Q: What does PBEsol on HSE06 geometries give for the strontium-vacancy pair (Sr_Hf–V_O) in HZO (Pc, No. 7) (polar orthorhombic phase, Hf and Zr in alternate (001) planes, charge +1, spin 1/2, on the O site with 2 Hf and 1 Zr at a mean 2.11 Å, about C1 symmetry, nucleus: Zr with 7 O at 2.06 to 2.29 Å, 2.09 Å from the atom with the most spin) (remark: this charge is never the stable one)?
A: The quadrupole coupling eQVzz/h of ⁹¹Zr is 28.6 MHz and the net spin on the atom (in its Voronoi cell) is -0.010 electrons.

Task: estimate the PBEsol on HSE06 geometries result for Ti on Hf's site next to Zr on Hf's site in monoclinic HfO2 (P21/c) (charge -2, spin 1, about C1 symmetry, nucleus: Zr with 7 O at 1.96 to 2.31 Å, part of the defect, 3.91 Å from the atom with the most spin) (remark: not checked against measurements).
Answer: quadrupole coupling eQVzz/h of ⁹¹Zr -33.6 MHz

Q: What does PBEsol on HSE06 geometries give for the phosphorus-vacancy pair (P_Si–V_Si) in zircon-type ZrSiO4 (charge 0, spin 1/2, about Cs symmetry, nucleus: Zr with 8 O at 2.11 to 2.27 Å, 4.83 Å from the atom with the most spin)?
A: The quadrupole coupling eQVzz/h of ⁹¹Zr is -14.9 MHz and the net spin on the atom (in its Voronoi cell) is -0.001 electrons.

Task: estimate the HSE06 result for gallium on the zirconium site in monoclinic zirconia (charge +2, spin 3/2, about C1 symmetry, nucleus: Zr with 7 O at 2.02 to 2.29 Å, 2.29 Å from the atom with the most spin) (remark: a lower, rearranged state exists).
Answer: quadrupole coupling eQVzz/h of ⁹¹Zr -45.3 MHz, field-gradient asymmetry η 0.24, net spin on the atom (in its Voronoi cell) -0.022 electrons, net s spin on the atom (in its PAW sphere) -0.004 electrons, net p spin on the atom (in its PAW sphere) -0.001 electrons and net d spin on the atom (in its PAW sphere) -0.016 electrons